DFT results

At the r2SCAN+rVV10 level, AuAsTe in P-1 shows an elastic stiffness constant C11 of 119 GPa, an elastic stiffness constant C12 of 15.1 GPa, an elastic stiffness constant C13 of 47.0 GPa, an elastic stiffness constant C22 of 63.0 GPa, an elastic stiffness constant C23 of 12.7 GPa and an elastic stiffness constant C33 of 75.2 GPa.

According to r2SCAN+rVV10, AlBiBr₆ in P1̄ has an elastic stiffness constant C24 of -1.0 GPa, an elastic stiffness constant C25 of -0.6 GPa, an elastic stiffness constant C26 of -0.3 GPa, an elastic stiffness constant C34 of 4.2 GPa, an elastic stiffness constant C35 of -3.1 GPa and an elastic stiffness constant C36 of -1.3 GPa.

According to r2SCAN+rVV10, Sb₄ScY₃ in Cmmm has an elastic stiffness constant C11 of 118 GPa, an elastic stiffness constant C12 of 20.3 GPa, an elastic stiffness constant C13 of 62.2 GPa, an elastic stiffness constant C22 of 161 GPa, an elastic stiffness constant C23 of 20.2 GPa and an elastic stiffness constant C33 of 119 GPa.

At the r2SCAN level, NiPt4Zn5 in P4/mmm shows an elastic stiffness constant C11 of 313 GPa, an elastic stiffness constant C12 of 110 GPa, an elastic stiffness constant C13 of 167 GPa, an elastic stiffness constant C33 of 219 GPa, an elastic stiffness constant C44 of 90.7 GPa and an elastic stiffness constant C66 of 68.4 GPa.

According to r2SCAN, MoNiB2 in Pnma has an elastic stiffness constant C44 of 172 GPa, an elastic stiffness constant C55 of 151 GPa and an elastic stiffness constant C66 of 235 GPa.

According to r2SCAN, Ca₃InMg₂ in Cmmm has an elastic stiffness constant C11 of 63.4 GPa, an elastic stiffness constant C12 of -1.0 GPa, an elastic stiffness constant C13 of 26.0 GPa, an elastic stiffness constant C22 of 63.7 GPa, an elastic stiffness constant C23 of 26.2 GPa and an elastic stiffness constant C33 of 40.7 GPa.

According to r2SCAN, LaBi6O4(PO4)4 in P-1 has an elastic stiffness constant C11 of 167 GPa, an elastic stiffness constant C12 of 28.9 GPa, an elastic stiffness constant C13 of 52.4 GPa, an elastic stiffness constant C22 of 124 GPa, an elastic stiffness constant C23 of 47.1 GPa and an elastic stiffness constant C33 of 109 GPa.

According to r2SCAN, AlCo₄Y₄ in C2/m has an elastic stiffness constant C11 of 84.2 GPa, an elastic stiffness constant C12 of 63.9 GPa, an elastic stiffness constant C13 of 59.9 GPa, an elastic stiffness constant C22 of 125 GPa, an elastic stiffness constant C23 of 62.9 GPa and an elastic stiffness constant C33 of 121 GPa.

According to r2SCAN+rVV10, C₆H₆BrCdNO₃ in P1̄ has an elastic stiffness constant C44 of 8.2 GPa, an elastic stiffness constant C55 of 5.4 GPa, an elastic stiffness constant C66 of 10.6 GPa, an elastic stiffness constant C14 of 1.1 GPa, an elastic stiffness constant C15 of 0.6 GPa and an elastic stiffness constant C16 of 2.0 GPa.

According to r2SCAN+rVV10, MoTe₆V₂ in C2/m has an elastic stiffness constant C11 of 43.6 GPa, an elastic stiffness constant C12 of 12.0 GPa, an elastic stiffness constant C13 of 26.9 GPa, an elastic stiffness constant C22 of 102 GPa, an elastic stiffness constant C23 of 14.0 GPa and an elastic stiffness constant C33 of 59.1 GPa.

At the r2SCAN+U level, FMo₂O₃ in Cmcm shows an elastic stiffness constant C11 of 430 GPa, an elastic stiffness constant C12 of 41.0 GPa, an elastic stiffness constant C13 of 163 GPa, an elastic stiffness constant C22 of 295 GPa, an elastic stiffness constant C23 of 138 GPa and an elastic stiffness constant C33 of 399 GPa.

According to r2SCAN, InMgSr₂ in Cmcm has an elastic stiffness constant C11 of 61.9 GPa, an elastic stiffness constant C12 of 11.3 GPa, an elastic stiffness constant C13 of 7.2 GPa, an elastic stiffness constant C22 of 58.3 GPa, an elastic stiffness constant C23 of 19.5 GPa and an elastic stiffness constant C33 of 50.1 GPa.

At the r2SCAN level, Ba₂Mn₂S₅ in C2/m shows an elastic stiffness constant C44 of 26.7 GPa, an elastic stiffness constant C55 of 34.0 GPa, an elastic stiffness constant C66 of 23.9 GPa, an elastic stiffness constant C15 of 0.2 GPa, an elastic stiffness constant C25 of 0.5 GPa and an elastic stiffness constant C35 of 10.0 GPa.

According to r2SCAN+rVV10, C₂₄H₄₆Cl₂P₂Pd in P1̄ has an elastic stiffness constant C44 of 10.1 GPa, an elastic stiffness constant C55 of 6.1 GPa, an elastic stiffness constant C66 of 10.7 GPa, an elastic stiffness constant C14 of -2.3 GPa, an elastic stiffness constant C15 of -1.7 GPa and an elastic stiffness constant C16 of 1.2 GPa.

At the r2SCAN level, InNb₆Ti in Pm3̄ shows an elastic stiffness constant C11 of 238 GPa, an elastic stiffness constant C12 of 125 GPa and an elastic stiffness constant C44 of 47.8 GPa.

According to r2SCAN, Ce4Rh12Si in Im-3m has an elastic stiffness constant C11 of 249 GPa, an elastic stiffness constant C12 of 151 GPa and an elastic stiffness constant C44 of 30.0 GPa.

According to r2SCAN, Cs2BeF4 in Pnma has an elastic stiffness constant C11 of 41.6 GPa, an elastic stiffness constant C12 of 21.0 GPa, an elastic stiffness constant C13 of 22.0 GPa, an elastic stiffness constant C22 of 46.5 GPa, an elastic stiffness constant C23 of 19.6 GPa and an elastic stiffness constant C33 of 43.0 GPa.

At the r2SCAN level, CuRhTi₄ in P4/mmm shows an elastic stiffness constant C11 of 262 GPa, an elastic stiffness constant C12 of 91.1 GPa, an elastic stiffness constant C13 of 118 GPa, an elastic stiffness constant C33 of 188 GPa, an elastic stiffness constant C44 of 92.4 GPa and an elastic stiffness constant C66 of 56.1 GPa.

At the r2SCAN level, H₈Mg₂Na₂Ru in Pbam shows an elastic stiffness constant C11 of 73.3 GPa, an elastic stiffness constant C12 of 22.6 GPa, an elastic stiffness constant C13 of 15.0 GPa, an elastic stiffness constant C22 of 80.9 GPa, an elastic stiffness constant C23 of 26.8 GPa and an elastic stiffness constant C33 of 122 GPa.

At the r2SCAN+rVV10 level, As₃SeSn₄ in C2/m shows an elastic stiffness constant C46 of -5.8 GPa.

At the r2SCAN level, Al₃CaY₅ in P6₃/mcm shows an elastic stiffness constant C11 of 104 GPa, an elastic stiffness constant C12 of 44.3 GPa, an elastic stiffness constant C13 of 21.4 GPa, an elastic stiffness constant C33 of 97.3 GPa and an elastic stiffness constant C44 of 40.0 GPa.

At the r2SCAN level, double perovskite InNbO₆Sr₂ in P2₁/c shows an elastic stiffness constant C46 of -2.1 GPa.

According to r2SCAN, PbCeV2O8 in I-4m2 has an elastic stiffness constant C11 of 185 GPa, an elastic stiffness constant C12 of 41.3 GPa, an elastic stiffness constant C13 of 76.6 GPa, an elastic stiffness constant C33 of 288 GPa, an elastic stiffness constant C44 of 32.5 GPa and an elastic stiffness constant C66 of 7.7 GPa.

According to r2SCAN, Ag₂Cu₂O₆Te in C2/m has an elastic stiffness constant C11 of 112 GPa, an elastic stiffness constant C12 of 51.0 GPa, an elastic stiffness constant C13 of 9.7 GPa, an elastic stiffness constant C22 of 220 GPa, an elastic stiffness constant C23 of 22.8 GPa and an elastic stiffness constant C33 of 163 GPa.